First-principles data

With DFT (r2SCAN), we obtain for Ga on Al's site in NiAl (Pm-3m) a Bader charge on Ga of 0.18 e, an atomic magnetic moment of gallium of 0.0 Bohr magnetons, an Ω_rel of 0.3 Å³, a d_min(Ga-Ni) of 2.48 Å and a d_min(Ga-Al) of 2.87 Å.
Calculations on a surface Ga atom (bonded to 3 O, and to O of the adsorbate; 1.1 Å below the adsorbate-free surface's top heavy atom) beside the adsorbed product of the step O-GaEt2* + H2O → O-GaEt(OH)* + C2H6 (earlier: GaEt3 binds at O-H and loses Et as C2H6) on amorphous InGaZnO4 surface at a coverage of 6.9 OH per nm² (surface coverage 0.86 nm⁻²) with r2SCAN on r2SCAN+rVV10 geometries (remark: one small patch, and a learned potential made the glass; the surface is metastable, as it has a lower form; the product may have lower forms) yield a Bader effective charge of gallium in the ground state of 1.91 e and a final-state partial charge on Ga from Bader analysis, including the charge of the core hole of 2.31 e.
Calculations on an oxygen divacancy in monoclinic gallium sesquioxide (q = 0, 3-fold coordinated O site, host O–Ga bond lengths 1.84–1.94 Å) with DFT (r2SCAN) (remark: the vacancy's electrons may be shared out unevenly) yield an average Bader charge of 4 Ga atoms 2.2 Å from the defect center of 1.32 e, an average Bader charge of 4 O atoms 2.4 Å from the defect center of -1.29 e, an average Bader charge of 2 Ga atoms 2.5 Å from the defect center of 1.88 e, an average Bader charge of 4 O atoms 3.8 Å from the defect center of -1.31 e, an average Bader charge of 4 O atoms 4.0 Å from the defect center of -1.31 e and an average Bader charge of 2 O atoms 4.2 Å from the defect center of -1.31 e.
Calculations on Ga on Ru's site at the I1 stacking fault on (0001) in Ru (P63/mmc) with DFT (r2SCAN) yield a Bader charge of Ga at the site nearest the fault plane of 0.41 e, a shortest interatomic distance from Ga at the site adjacent to the fault plane (closest site) of 2.685 Å, a Q_Bader(Ga), far from the fault of 0.44 e, a nearest-neighbor distance of Ga far from the fault of 2.662 Å and a relaxation volume at a bulk-like site far from the fault plane of 0.9 Å³.
Calculations on Ga on Si's site at the coherent twin boundary on (111) in Si (elemental silicon) (Fd-3m, cubic) (net charge 0, dopant plus its carrier, as at high doping levels) with r2SCAN (VASP) yield a Bader charge of Ga at the site nearest the fault plane of 0.1 e, a distance from Ga on the site closest to the fault plane to its nearest Si neighbor of 2.386 Å, an off-center displacement of Ga at the site closest to the fault plane of 0.01 Å, a Q_Bader(Ga), far from the fault of 0.1 e, a shortest Ga–Si bond length far from the fault of 2.375 Å and an off-site shift Δr(Ga) at a site remote from the fault of 0.01 Å.
With r2SCAN (VASP), we obtain for Ga on In's site at the intrinsic stacking fault on (111) in InAs (indium monoarsenide) (F-43m, cubic) (charge state 0) a Bader charge of Ga at the site nearest the fault plane of 0.7 e, a distance from Ga on the site closest to the fault plane to its nearest As neighbor of 2.498 Å, an off-center displacement of Ga at the site closest to the fault plane of 0.00 Å, a Q_Bader(Ga), far from the fault of 0.7 e, a shortest Ga–As bond length far from the fault of 2.500 Å and an off-site shift Δr(Ga) at a site remote from the fault of 0.00 Å.
Calculations on H in an interstitial position in GaAs (gallium monoarsenide) (charge state -1) with DFT (r2SCAN) yield a q_Bader(Ga) for one atom 1.7 Å from the defect center of 0.76 e, an average Bader charge of 3 Ga atoms 2.5 Å from the defect center of 0.70 e, an average Bader charge of 6 As atoms 2.9 Å from the defect center of -0.66 e, a q_Bader(As) for one atom 4.6 Å from the defect center of -0.62 e and an average Bader charge of 4 Ga atoms 4.7 Å from the defect center of 0.67 e.
With DFT (r2SCAN), we obtain for C on As's site next to C on As's site in CuAu-I ordered InGaAs2 (P-4m2) (In and Ga in alternate (001) planes (the real alloy is mostly random), charge +2) (remark: leaves out electrons in basins with no nucleus) a q_Bader(Ga) for one atom 3.9 Å from the defect center of 0.83 e, a q_Bader(As) for one atom 4.2 Å from the defect center of -0.69 e, a q_Bader(Ga) for one atom 4.2 Å from the defect center of 0.60 e, an average Bader charge of 2 As atoms 4.8 Å from the defect center of -0.69 e, a q_Bader(As) for one atom 5.0 Å from the defect center of -0.68 e and a q_Bader(As) for one atom 5.1 Å from the defect center of -0.69 e.